First-principles data

ωB97X-D3(BJ) run on product complex of the vapor-phase ligand redistribution MoF6 + AlH(CH3)2 → MoHF5 + Al(CH3)2F, spin singlet finished: distance between the Al and F atoms that become bonded in the reaction = 1.65 Å, Mayer bond order of the Al–F bond formed in the reaction = 1.11
r2SCAN+rVV10 run on α-cristobalite SiO2(101) with 4.9 Q³ silanols/nm², surface O atom (bonded to Si, and to Zn of the adsorbate; 0.3 Å below the adsorbate-free surface's top heavy atom) beside the adsorbed product of the step O-SiMe3* + ZnEt2 → O-ZnEt* + SiMe3Et (earlier: SiMe3(NMe2) binds at O-H and loses NMe2 as HNMe2), coverage 0.61 × 10¹⁴ cm⁻² (remark: the product may have lower forms) finished: d(O–Si) = 1.58 Å, O–Zn bond length to the adsorbate = 1.80 Å
ωB97M-V//ωB97X-D3(BJ) run on gas-phase dissociation AlCl2(NHtBu)⁻ → AlCl2⁻ + NHtBu (remark: not checked against measurements) finished: ΔE of dissociation at 0 K = 2.52 eV
optB88-vdW//rev-vdW-DF2 run on reaction 3/4 WSi2(s) + WF6(g) → 7/4 W(s) + 3/2 SiF4(g) (remark: this method missed its lab check, putting depositions too far uphill) finished: electronic reaction energy ΔEr = -4.10 eV, thermodynamic driving force as ΔG of reaction at 200 °C, each gas at 1 bar = -4.43 eV, thermodynamic driving force as ΔG of reaction at 300 °C, each gas at 1 bar = -4.50 eV, thermodynamic driving force as ΔG of reaction at 400 °C, each gas at 1 bar = -4.57 eV
PBEsol + Landauer transport run on O at the asymmetric 52.2° grain boundary (3 -4 0)/(2 -11 10) (Σ75) in CsCl-type RuAl, lowest arrangement found, 3.0 solute atoms per nm² (remark: the same calculation in r2SCAN missed its lab check on pure metals' clean boundaries) finished: RA_doped − RA_clean = 0.212 fΩ m², area-specific resistance = 1.49 fΩ m², ⟨R⟩ for electrons impinging from the (3 -4 0) grain = 67.0 %, ⟨R⟩ for electrons impinging from the (2 -11 10) grain = 67.1 %, Landauer conductance per unit cross-sectional area = 0.4495 ×10¹⁵ S/m²
transition-state theory on ωB97M(2)//PBE0-D3(BJ) run on gas-phase reaction InMe2(iPr) → InHMe2 + propene (remark: not checked against measurements) finished: log10 of the high-pressure-limit unimolecular rate constant k∞ in s⁻¹ at 200 °C = -4.8, log10 of the high-pressure-limit unimolecular rate constant k∞ in s⁻¹ at 300 °C = -1.8, log10 of the high-pressure-limit unimolecular rate constant k∞ in s⁻¹ at 400 °C = 0.3
CCSD(T) with measured sublimation enthalpies run on reaction Mo((CH3)3CN)2Cl2(g) + 3/5 N2O(g) → Mo(s) + 8/5 CH3C(CH3)NH(g) + 8/5 CH3CN(g) + 3/10 O2(g) + 2 HCl(g) finished: reaction enthalpy at 298 K = 2.49 eV
r2SCAN+rVV10//rev-vdW-DF2 run on AlH(CH3)2I on Al-terminated γ-TiAl(110) (remark: the same calculation in rev-vdW-DF2 missed its lab check; an adsorbate has partly split; some starts fell apart, so it may be short-lived; the slab's lower magnetic state isn't used) finished: formation energy (reference phases: Al(s), CH4(g), HI(g), H2(g)) = -1.31 eV